Calculated properties

| crystal | symmetry | system | method | remark | result |
|---|---|---|---|---|---|
| MoO2Cl2 adsorbed on bare GaAs(110) | - | coverage 0.74 per nm², intact | ωB97M-V//r2SCAN+rVV10 | the same calculation in r2SCAN+rVV10 missed its lab check | energy of adsorption, negative when adsorption is favorable -1.26 eV |
| orthorhombic AuTlSb | Pna2<sub>1</sub>, orthorhombic | r²SCAN meta-GGA geometry, axes labelled b, a, c from longest to shortest | LAK + Boltzmann transport with a constant mean free path | the same calculation in r2SCAN missed its lab check; without dispersion, so weakly bound layers or chains may lie too far apart; so anisotropic that a polycrystal's value can lie far from the mean | weak-field ordinary Hall coefficient at 295 K with the magnetic field along the a axis 32.9 ×10⁻¹⁰ m³/C; ordinary Hall coefficient for B ∥ b and ω<sub>cτ</sub> ≪ 1 at 295 K (R<sub>H</sub> < 0 for electrons) 22.9 ×10⁻¹⁰ m³/C; R<sub>H</sub> (ordinary, B → 0, B ∥ c, T = 295 K, negative if electron-like) 18.2 ×10⁻¹⁰ m³/C; orientationally averaged weak-field ordinary Hall coefficient at 295 K 24.7 ×10⁻¹⁰ m³/C |
| 4H-SiC | P6<sub>3</sub>mc, hexagonal | V<sub>C</sub>–B<sub>Si</sub> pair, at the hexagonal C site and the quasi-cubic Si site, total magnetic moment 0 μB (charge +1) and 1 μB (charge 0), metastable state of charge +1 | DD-r2SCAN | - | (1+/0) donor level above the valence band 2.20 eV; (1+/0) donor level below the conduction band 1.30 eV |
| IrI(CO)3⁺ → Ir(CO)3⁺ + I (gas phase) | - | - | ωB97M-V//ωB97X-D3(BJ) | not checked against measurements | ΔE<sub>diss</sub>(0 K) 1.93 eV |
| substitutional nitrogen impurity (N_O) in amorphous Ga<sub>2</sub>O<sub>3</sub> | - | average over sites | HSE06 (relaxed in HSE06) | a learned potential made the glass; not checked against measurements, and a related check on crystals missed | (1+/0) donor level below the conduction band 1.62 eV; (0/1-) acceptor level below the conduction band 1.56 eV; (1+/1-) transition level above the valence band 1.99 eV; (1+/0) donor level above the valence band 1.96 eV; (0/1-) acceptor level above the valence band 2.02 eV |
| α-cristobalite SiO<sub>2</sub>(101) surface with a single-silanol density of 4.9 nm⁻² | - | MoCl5 adsorbed, surface cell area 1.63 nm², p = 10 Pa | transition-state theory on HSE06-D3(BJ)//r2SCAN+rVV10 | not checked against measurements; includes a surface proton's move | log10 θ<sub>eq</sub> of the intact molecule at 250 °C, neglecting reactions -3.6 |
| oxygen vacancy in 1:4:1 amorphous In-Ga-Zn oxide (In:Ga:Zn cation ratio) | - | average over sites | DFT (r2SCAN) | a learned potential made the glass; probably too shallow; leaves out levels buried in the valence band, so may be too shallow; some of its traps are shallow in r2SCAN, and may ionise in a larger cell | filled Kohn-Sham defect level relative to the conduction band minimum, charge 0 -1.28 eV |
| ZrN | Fm-3m | free-standing 0.65 nm thick (110) film, 4 atomic layers, 300 K, current along [001] | RPBE on rescaled r2SCAN geometries | not checked against measurements; functionals differ widely on its moments | ballistic electrical conductance per unit width with a rigid -0.2 eV shift of the Fermi level 4.89 G₀/nm; ballistic electrical conductance per unit width with a rigid -0.1 eV shift of the Fermi level 5.45 G₀/nm; ballistic electrical conductance per unit width with a rigid +0.1 eV shift of the Fermi level 7.02 G₀/nm; ballistic electrical conductance per unit width with a rigid +0.2 eV shift of the Fermi level 7.22 G₀/nm |
| Cl on O's site in amorphous In-Ga-Zn oxide (In:Ga:Zn = 2:2:1) | - | at an O site originally bonded to Ga at 1.86 Å, In at 2.09 Å, In at 2.23 Å, Fermi level at the conduction band minimum, against ½Cl2 and ½O2 | DFT (r2SCAN) | a learned potential made the glass; not checked against measurements; one site in one model; in a larger cell the conduction band may take its electrons; the ion has left its site, so it's more like an interstitial near a neutral vacancy | formation energy of the defect in the -1 charge state 2.20 eV |
| gas-phase ion-pair formation e⁻ + Si(CH2Ph)F3 → SiF3⁻ + CH2Ph⁺ + e⁻ | - | - | r2SCAN-D4//ωB97X-D3(BJ) | not checked against measurements | thermochemical threshold at 0 K 8.60 eV |
| Cl at the Σ9 symmetric tilt GB in fcc Rh with boundary plane (221) and tilt axis [1-10] | - | taking the place of rhodium atoms, 4.62 solute atoms per square nanometre | LAK + Landauer transport | the same calculation in r2SCAN missed its lab check on pure metals' clean boundaries; the solute changed the boundary's structure; may not be converged | segregation-induced change in GB specific resistance 0.142 fΩ m²; resistance–area product (RA) 0.538 fΩ m²; 1 − T̄ (T̄ = mean electron transmission probability) 55.1 %; specific Landauer conductance (per unit area) 1.023 ×10¹⁵ S/m² |
| amorphous InGaZnO4 | - | O atom (bonded to 2 In and 1 Ga; 2.86 Å from the defect) at an O vacancy holding two H (charge 0; as two H on metals; the missing O was bonded to 2 In and 1 Ga; nearest metals In at 2.0 Å, Ga at 2.0 Å, In at 2.9 Å, Ga at 3.6 Å and Ga at 3.9 Å) | HSE06 on r2SCAN geometries | such values missed their lab check; a learned potential made the glass; includes a lasting rearrangement of the glass | nuclear quadrupole coupling constant C_Q of ¹⁷O 5.43 MHz |
| amorphous In-Ga-Zn oxide (In:Ga:Zn = 1:3:6) | - | O atom (neighbours Ga at 1.79 Å (which has 4 O), Zn at 1.96 Å (3 O), In at 2.14 Å (5 O); 2.43 Å from the defect) at interstitial H (charge -1; as H on metal; nearest metals Zn at 1.7 Å, In at 1.8 Å, In at 2.7 Å, Zn at 3.3 Å and In at 3.4 Å) | r2SCAN ΔSCF | not checked against measurements; a learned potential made the glass; usually not the lowest form at this charge; without the cell's charged background, about 0.2 eV higher per unit of positive charge | ΔBE(O 1s) relative to the O mean in the defect-free film -0.30 eV |
| addition channel of the gas-phase MoO<sub>2</sub>Cl<sub>2</sub> + N<sub>2</sub>H<sub>4</sub> reaction leading to MoO(NH<sub>2</sub>NH)(OH)Cl<sub>2</sub> | - | - | PW6B95-D3(BJ)//ωB97X-D3(BJ) | not checked against measurements | Δ<sub>r</sub>H(298 K) -34.1 kJ mol⁻¹ |
| tetragonal ZrO<sub>2</sub> | P4<sub>2</sub>/nmc, tetragonal | point defect C<sub>O</sub>, Δμ<sub>i</sub> = 0 for all elements, relative to the elemental phases | hybrid DFT (HSE06) | not checked against measurements | defect formation energy of the -2 charge state for E<sub>F</sub> at the valence band edge 14.96 eV |
| zb-GaN:Zn,Nb with Zn on 16.7% and Nb on 8.33% of cation sites | - | fully relaxed, single Ga<sub>36</sub>Zn<sub>8</sub>Nb<sub>4</sub>N<sub>48</sub> SQS | r2SCAN+rVV10 | - | average AIM (Bader) charge of Ga 1.65 e; average AIM (Bader) charge of Nb 2.34 e; average AIM (Bader) charge of Zn 1.10 e; average AIM (Bader) charge of N -1.61 e |